Computed values

formula, symmetry, case, functional, result, measured
BaSi2O5, P21/c, -, DFT-r2SCAN, ρ_calc 4.83 g/cm³; E_coh per atom 6.23 eV atom⁻¹, BaSi2O5 (Pnma): density 3.73 g/cm³ (given as specific gravity)
monoclinic TlRhO2(OH)2, P2_1, -, r2SCAN+rVV10, incompressibility 152 GPa, -
cubic NbSe (niobium monoselenide), P-43m, -, DFT-r2SCAN, ρ_calc 7.45 g/cm³; ΔE vs. competing phases 261 meV/atom; E_coh per atom 5.12 eV atom⁻¹, -
Ba6Ti4Nb4O19, Cm, -, DFT-r2SCAN, ρ_calc 6.19 g/cm³; ΔE vs. competing phases 32 meV/atom; E_coh per atom 6.48 eV atom⁻¹; D(E_F) 0.07 per eV per atom, -
monoclinic La6(NH2)2As5, P2_1/c, -, r2SCAN+D4, ρ_calc 5.48 g/cm³; ΔE vs. competing phases 53 meV/atom; D(E_F) 0.21 per eV per atom, -
LaTeCl, Pnma, -, r2SCAN+rVV10, modulus of rigidity (G) 31 GPa; Young's modulus of elasticity 80 GPa, -
triclinic Ag24OS7Br8, P-1, (001) face, DFT-r2SCAN, surface energy σ 0.17 J/m², -
rock-salt gadolinium nitride, -, dilute O impurity, DFT-r2SCAN, heat of solution of oxygen on the nitrogen sublattice -7.10 eV; solution energy of O on the N site at saturation -0.33 eV; O_N defect relaxation volume ΔV_rel -1.6 Å^3, -
orthorhombic Be6BPO4N4, Pmn2_1, start: r²SCAN, GW (G0W0@r2SCAN), calculated band gap E_g 7.44 eV, -
hexagonal LaNi2Zn3, P6/mmm, "(10-10) face, no spin", DFT-r2SCAN, surface energy σ 1.20 J/m², -
monoclinic BaRhPdBi2, P2_1/m, -, r2SCAN+rVV10, enthalpy of formation -0.62 eV atom⁻¹, -
TlLuCoTeO7, Imma, -, r2SCAN+U, ρ_calc 8.34 g/cm³, -
Zn2BeSe3, Cc, -, DFT-r2SCAN, magnetic moment per atom 0.00 μ_B/atom, -
Tl4ZrTe4, R-3, -, r2SCAN+rVV10, enthalpy of formation -0.56 eV atom⁻¹, -
tetragonal PdPtS2, P4_2/m, -, DFT-HSE06, calculated smallest direct gap 0.98 eV, -
monoclinic Sb(SeO3)F3, C2/m, (001) face, r2SCAN+rVV10, surface energy σ 0.10 J/m², -